DFT results

When CmPO4 (P2_1/c) is calculated with r2SCAN, the largest spin magnetic moment in an atom-centered sphere is 6.52 μ_B and the energy of the lowest competing magnetic order relative to the lowest altermagnetic order is -0.3 meV per magnetic atom.

We ran r2SCAN+U+rVV10 on CsTlMnCl4 (P21/m) and found that its largest spin magnetic moment in an atom-centered sphere is 4.28 μ_B.